Calculated properties

Q: What does r2SCAN meta-GGA give for As on the Si site (site 5 of 9) in GeSi9 in R3m, no. 160 (1 out of 36)?
A: The substitution energy E_sub is 0.4 eV.